First-principles data

Al1 Co1 Mn2 (F4̄3m, no. 216), substitutional In impurity at the Co site, substituted fraction x = 1/8; PBEsol+DMFT; highest long-lived on-site d-electron moment in the paramagnetic (PM) phase 3.342 Bohr magnetons; largest instantaneous d-electron local moment 3.551 Bohr magnetons
C2 Ga1 Zn1 Zr4 (112̄0) surface (P6̄m2, no. 187), 6.6 Å thick layer; EV93; electronic DOS in a window of about ±0.2 eV centered on the Fermi energy 0.735 states/eV per atom
Bi2 Ge3 Te6 (P1, no. 1), substitutional Sb impurity at the Ge site (site 3 of 3), substituted fraction x = 1/9; r2SCAN+rVV10 (remark: doubtful); electronic DOS in a window of about ±0.4 eV centered on the Fermi energy 0.398 states/eV per atom
Cr5 V3 (1 1 0) surface (P4/mmm, no. 123), 10.1 Å thick layer; r2SCAN+rVV10; vacuum work function 4.94 eV
Ir2 La3 Pt1 Sn3 (P31m, no. 157), substitutional In impurity at the Sn site, substituted fraction x = 1/9; r2SCAN+SOC; electronic DOS in a window of about ±0.4 eV centered on the Fermi energy 0.491 states/eV per atom
ordered In₀.₆₂₅Ga₀.₃₇₅As (Pm, no. 6), substitutional P impurity at the As site (site 4 of 8), substituted fraction x = 1/16; r2SCAN meta-GGA; a 7.280 angstrom; lattice constant b 4.188 angstrom; lattice parameter c 13.89 angstrom; ⟨d_NN⟩ (dopant site, 4-fold coordination) 2.546 angstrom; ΔV_atom/V_atom -0.654 %
K2VBr6 (Fm-3m), (111) surface, 17.6 Å film; r2SCAN+D3(BJ)-ATM; surface energy per unit area 0.12 J/m²
Ag1 Sn4 (1 0 1) surface (P4/nbm, no. 125), 4.4 Å thick layer; DFT (PBEsol) (remark: doubtful); electronic DOS in a window of about ±0.2 eV centered on the Fermi energy 0.389 states/eV per atom
Ca1 Mg5 P4 (112̄0) surface (P3̄m1, no. 164), 4.2 Å thick layer; HSE06 hybrid DFT; valence band maximum below the vacuum level 4.89 eV
Al1 As1 Ga2 N2 (1 0 0) surface (Imm2, no. 44), 6.8 Å thick layer; r2SCAN meta-GGA; electronic DOS in a window of about ±0.2 eV centered on the Fermi energy 0.052 states/eV per atom
Al4 Cu3 Ti7 (P4mm, no. 99), substitutional Sn impurity at the Al site (site 2 of 4), 25% Sn substitution; r2SCAN meta-GGA; electronic DOS in a window of about ±0.4 eV centered on the Fermi energy 0.942 states/eV per atom
Cr1 Ir3 (1 1 1) surface (Pm3̄m, no. 221), 8.7 Å thick layer; BLYP (remark: doubtful: it includes the strain energy of another functional's geometry); surface energy per unit area 1.99 J/m²
Mn1 Ni1 Sn1 (P6₃/mmc, no. 194); DFT-LDA; net magnetic moment μ 1.21 μ_B/atom
Al1 W1 (1 1 1) surface (Fd3̄m, no. 227), 10.8 Å thick layer; EAM (force field); surface energy per unit area 1.49 J/m²
Ge1 Sb2 Zr6 (101̄0) surface (P6̄2m, no. 189), 6.5 Å thick layer; r2SCAN+SOC; vacuum work function 3.73 eV
MgCoGa2 (P21/c), (010) surface, 10.7 Å film; DFT (PBEsol); electronic DOS in a window of about ±0.2 eV centered on the Fermi energy 0.526 states/eV per atom